Simulation summary

Crystal & Symmetry & System & Method & Isomer shift against CaSnO3 or SnO2 (Sn) [mm/s] & Quadrupole splitting (Sn) [mm/s] & Field gradient Vzz (Sn) [×10²¹ V/m²] & Field gradient's asymmetry (Sn) \\
\hline
monoclinic PtAu2Ga2Sn2 & C2/m & 119Sn Mössbauer parameters & r²SCAN & 2.26 & -1.50 & 17.9 & 0.24 \\